Computed values

formula; space group; functional; average volume per atom [A^3/atom]
ordered Ge0.5Si0.5O2; C222_1; DFT (PBEsol); 14.6
Ru5Si4Ta; P4/mmm; optB88-vdW; 13.4